gaseous SiS2⁺, doublet, cation of: silicon disulfide by ωB97X-D3(BJ) -> shortest center-to-ligand Si-S distance 1.894 Å, longest Si–S distance from the central atom to a ligand 1.984 Å, sulfur–silicon–sulfur angle 180 degrees